Simulation summary

orthorhombic Pd₂Pt₆Zr [Imm2] by r2SCAN meta-GGA => density 17.43 g/cm^3, mean nearest-neighbour distance 2.790 Å, a 3.937 Å, b 8.445 Å, c 8.451 Å, average distance from the Zr site to its 12 nearest neighbors 2.797 Å
orthorhombic ZnSnO₂ [Imma] by HSE06+D3 => density 5.301 g/cm^3, mean nearest-neighbour distance 2.054 Å, a 5.441 Å, b 5.525 Å, c 9.007 Å, average distance from the Zn site to its 4 nearest neighbors 2.005 Å
monoclinic Sn₇Si₂C₃ [Cm] by r2SCAN meta-GGA => density 5.733 g/cm^3, mean nearest-neighbour distance 2.321 Å, a 13.18 Å, b 3.923 Å, c 11.43 Å, conventional unit cell angle β 115.2 deg
orthorhombic Pb₂CdSnTe₄ [Cccm] by r2SCAN meta-GGA => density 7.393 g/cm^3, mean nearest-neighbour distance 3.141 Å, a 9.017 Å, b 12.76 Å, c 9.023 Å
Cd3Zn3S2Se4 [P3m1] by GGA-PBEsol => density 5.235 g/cm^3, mean nearest-neighbour distance 2.461 Å, a 4.073 Å, c 20.17 Å, average distance from the Cd site to its 4 nearest neighbors 2.551 Å
orthorhombic AlB₅N₃Sb₃ [Amm2] by r²SCAN+rVV10 => density 4.474 g/cm^3, mean nearest-neighbour distance 1.798 Å, b 2.673 Å, c 21.97 Å, average first-shell bond length around the Sb site 2.418 Å
monoclinic TiSn₃S₄Se₄ [Pm] by r²SCAN+rVV10 => density 4.867 g/cm^3, mean nearest-neighbour distance 2.572 Å, a 6.451 Å, b 3.682 Å, c 12.18 Å, conventional unit cell angle β 90.37 deg
LaCrB4 [Cmmm] by r2SCAN meta-GGA => density 5.911 g/cm^3, mean nearest-neighbour distance 1.989 Å, a 7.739 Å, b 9.501 Å, c 3.578 Å, average distance from the La site to its 14 nearest neighbors 2.842 Å
tetragonal CsPbBr₃ [I4/mcm] by GGA-PBEsol => density 4.910 g/cm^3, mean nearest-neighbour distance 3.106 Å, a 8.115 Å, c 11.91 Å, minimum nearest-neighbour distance for Pb 2.965 Å; vs experiment: CsPbBr3 (orthorhombic, Pnma): density = 4.86 g/cm³
RuCo4NiTi2 [R-3m] by r2SCAN meta-GGA (remark: doubtful) => density 8.129 g/cm^3, mean nearest-neighbour distance 2.499 Å, a 4.126 Å, c 20.42 Å, average distance from the Ti site to its 14 nearest neighbors 2.706 Å
Zr5Ni3 [P4/mmm] by r2SCAN meta-GGA => density 7.285 g/cm^3, mean nearest-neighbour distance 2.775 Å, a 3.205 Å, c 14.03 Å, average first-shell bond length around the Zr site 3.045 Å
trigonal In₅GaN₃Sb₃ [P3m1] by r2SCAN meta-GGA => density 6.738 g/cm^3, mean nearest-neighbour distance 2.468 Å, a 3.328 Å, c 27.00 Å, average distance from the N site to its 4 nearest neighbors 2.082 Å
antifluorite Ca₂Ge by r2SCAN meta-GGA => density 2.741 g/cm^3, mean nearest-neighbour distance 3.109 Å, a 7.180 Å, average distance from the Ca site to its 4 nearest neighbors 3.109 Å
trigonal NbMn₈Ni₃ [P3m1] by GGA-PBEsol => density 8.716 g/cm^3, mean nearest-neighbour distance 2.343 Å, a 4.578 Å, c 7.437 Å, average distance from the Ni site to its 16 nearest neighbors 2.697 Å
rhombohedral GaSiSbN₄ [R3] by HSE06 hybrid DFT => density 3.873 g/cm^3, mean nearest-neighbour distance 1.744 Å, a 5.273 Å, c 14.72 Å, average distance from the Ga site to its 3 nearest neighbors 1.829 Å
tetragonal TiIr₂Ni [I4̄m2] by r2SCAN meta-GGA => density 15.04 g/cm^3, mean nearest-neighbour distance 2.636 Å, a 3.728 Å, c 7.798 Å, average distance from the Ir site to its 12 nearest neighbors 2.677 Å
monoclinic C₈H₂₄Ga₂N₂ [P2₁/c] by HSE06+D3 => density 1.489 g/cm^3, mean nearest-neighbour distance 1.191 Å, a 7.170 Å, b 12.80 Å, c 7.004 Å, conventional unit cell angle β 93.79 deg
Y2Zr2Se3S3 [Pm] by r2SCAN meta-GGA => density 4.487 g/cm^3, mean nearest-neighbour distance 2.673 Å, a 6.631 Å, b 6.606 Å, c 6.699 Å, conventional unit cell angle β 119.0 deg
CuCr5Se8 [F-43m], -1.2% biaxial strain in the (001) plane by r2SCAN meta-GGA => density 5.546 g/cm^3, mean nearest-neighbour distance 2.442 Å, smallest first-neighbour distance of chromium 2.431 Å, longest Cr–neighbour distance in the first coordination sphere 2.555 Å, strain component in the direction normal to (001) 1.654 %
B2Al4Sb3As3 [P3m1] by r2SCAN meta-GGA => density 4.428 g/cm^3, mean nearest-neighbour distance 2.345 Å, a 3.949 Å, c 19.98 Å, average distance from the B site to its 4 nearest neighbors 2.332 Å
monoclinic CaGe₃Te₄ [Pm] by HSE06 hybrid DFT => density 5.580 g/cm^3, mean nearest-neighbour distance 2.807 Å, a 4.317 Å, b 4.266 Å, c 12.55 Å, conventional unit cell angle β 98.33 deg
monoclinic LaTlInAsSe₄ [P2/m] by r2SCAN meta-GGA => density 6.083 g/cm^3, mean nearest-neighbour distance 2.930 Å, a 7.289 Å, b 4.185 Å, c 7.974 Å, conventional unit cell angle β 107.7 deg
tetragonal CaPt₂AlSn [P4/nmm] by GGA-PBEsol => density 9.604 g/cm^3, mean nearest-neighbour distance 2.712 Å, a 4.182 Å, c 11.38 Å, average distance from the Sn site to its 5 nearest neighbors 2.654 Å
trigonal SrFe₂S₆ [P3̄1m] by GGA-PBEsol => density 3.597 g/cm^3, mean nearest-neighbour distance 2.319 Å, a 5.816 Å, c 6.172 Å, average distance from the S site to its 2 nearest neighbors 2.193 Å
Ga3InAs4 [P3m1] by r2SCAN meta-GGA => density 5.348 g/cm^3, mean nearest-neighbour distance 2.479 Å, a 4.073 Å, c 13.48 Å, average distance from the In site to its 4 nearest neighbors 2.587 Å
Li2AlH5 [P4/mmm] by r2SCAN meta-GGA => density 0.942 g/cm^3, mean nearest-neighbour distance 1.863 Å, a 5.003 Å, c 3.232 Å, average distance from the Li site to its 10 nearest neighbors 2.417 Å
rhombohedral TiNi₃ [R3̄m] by r2SCAN meta-GGA => density 8.148 g/cm^3, mean nearest-neighbour distance 2.476 Å, a 5.055 Å, c 18.56 Å, minimum nearest-neighbour distance for Ni 2.441 Å
Fe7Sn [I4/mmm] by GGA-PBEsol => density 8.790 g/cm^3, mean nearest-neighbour distance 2.464 Å, a 4.022 Å, c 11.90 Å, average distance from the Sn site to its 8 nearest neighbors 2.581 Å
CaO6Cl2 [C2/c] by r2SCAN meta-GGA => density 2.707 g/cm^3, mean nearest-neighbour distance 1.605 Å, a 11.13 Å, b 7.533 Å, c 7.690 Å, conventional unit cell angle β 128.0 deg; vs experiment: CaO6Cl2 (monoclinic): density = 2.711 g/cm³
monoclinic Zr₂ReTe₆ [C2/m] by rev-vdW-DF2 => density 7.525 g/cm^3, mean nearest-neighbour distance 2.811 Å, a 14.90 Å, b 3.830 Å, c 9.417 Å, conventional unit cell angle β 111.4 deg
orthorhombic HfZrO₄ [Cmmm] by GGA-PBEsol => density 7.368 g/cm^3, mean nearest-neighbour distance 2.080 Å, a 6.827 Å, b 6.842 Å, c 3.220 Å, minimum nearest-neighbour distance for Zr 2.094 Å
fcc Ti by GGA-PBEsol => density 4.763 g/cm^3, mean nearest-neighbour distance 2.868 Å, a 4.057 Å, average distance from the Ti site to its 12 nearest neighbors 2.868 Å; vs experiment: Ti (fcc, Fm-3m): a = 4.02 Å (film, nanostructure, nanocrystalline, initial growth stage, ion-beam sputtered); Ti (α, P63/mmc): density = 4.505 g/cm³ (298 K, X-ray lattice constants)